First-principles data

| Crystal | System | Functional | Shortest O-Mo distance (adsorbate O, surface Mo) [Å] | Intramolecular O–H bond length of the adsorbed species [Å] |
|---|---|---|---|---|
| OH on CH₂CHCH₂-precovered Mo(321) (2.7 CH₂CHCH₂/nm²) | simulation cell of 1.11 nm² in the surface plane | rev-vdW-DF2 | 2.12 | 0.97 |